Computed values

| formula | system | theory | remark | free-surface segregation energy from its most stable form, off the lattice sites beside an empty Co site, in bulk CoSi2 (negative if bound) (solute on the TaN fracture surface) [eV] |
|---|---|---|---|---|
| Mg substituting for Co at the coincidence interface of Si-terminated CoSi$_2$(111) with N-terminated WC-type TaN(0001) | one solute atom per 0.86 nm², matched at 7:12 surface cells, rotated by 10.9°, TaN strained by -2.2% and -2.2% | DFT (r2SCAN) | not checked against measurements; an idealized interface, with no sites tried inside the TaN; may depend strongly on the coverage; a lower structure may exist; the clean interface may be only metastable; the conductor would break within itself first; the fracture surfaces are metastable | -4.58 |